WC gives rutile HfO2 (P42/mnm) (-2% uniaxial strain along [100]) a total energy per atom referenced to zero strain of 2.071 meV per atom and a uniaxial tensile stress (negative in compression) of -2.505 GPa.
PBE gives 8H-zinc(II) sulfide (P6<sub>3</sub>mc) (+1.5% uniaxial deformation along [0001]) a total energy per atom referenced to zero strain of 1.426 meV per atom and a uniaxial tensile stress (negative in compression) of 1.715 GPa.
SevenNet-0 (machine-learned potential) gives ordered Ta<sub>3</sub>Ge<sub>0.5</sub>Si<sub>0.5</sub> (Pm-3) (+1% biaxial strain in (110), no Poisson relaxation) a total energy per atom referenced to zero strain of 4.497 meV per atom and a mean biaxial stress (tension positive) of 4.145 GPa.
MACE-MPA-0 (machine-learned potential) gives chalcopyrite beryllium silicon nitride (I-42d) (-1.6% uniaxial deformation along [001]) a total energy per atom referenced to zero strain of 2.046 meV per atom and a uniaxial tensile stress (negative in compression) of -4.767 GPa.
PET-OMAD-S (machine-learned potential) predicts that PbSn4S5 (I4/mmm) (-0.75% biaxial strain in the (001) plane) has a total energy per atom referenced to zero strain of 1.394 meV per atom and a mean biaxial stress (tension positive) of -1.263 GPa.
PET-OMAD-S+D3(BJ) (machine-learned potential) gives YSc2InN4 (R-3m) (-1% biaxial strain in the (10-10) plane) a total energy per atom referenced to zero strain of 3.210 meV per atom and a mean biaxial stress (tension positive) of -4.316 GPa.
PBEsol predicts that LaNi3 (R-3m) (-1% uniaxial strain along [1-100]) has a total energy per atom referenced to zero strain of 0.508 meV per atom and a uniaxial tensile stress (negative in compression) of -1.200 GPa.
PBE+D3(BJ) gives 3C-carborundum (F-43m) (+2.25% biaxial strain in (110), no Poisson relaxation) a total energy per atom referenced to zero strain of 18.32 meV per atom and a mean biaxial stress (tension positive) of 12.15 GPa.